Simulation summary

HSE gives interstitial O in amorphous In-Zn oxide (In:Zn = 5:1) (at a site where it rests at charge 0 as a peroxide ion, with O bonded to Zn at 1.98 Å, Zn at 2.05 Å, In at 2.22 Å, and O bonded to Zn at 2.01 Å, In at 2.42 Å, In at 2.44 Å, Fermi level at the conduction band minimum, against ½O2) (remark: a learned potential made the glass; not checked against measurements, and a related check on crystals missed; one site in one model) a charged-state formation energy (q = 0) of 0.63 eV.
r²SCAN+rVV10//rev-vdW-DF2 gives adsorbed CCHCHCHCC on Ir(111) (remark: the same calculation in rev-vdW-DF2 missed its lab check) a formation energy referenced to gas-phase CH₄ and H₂ of 6.93 eV.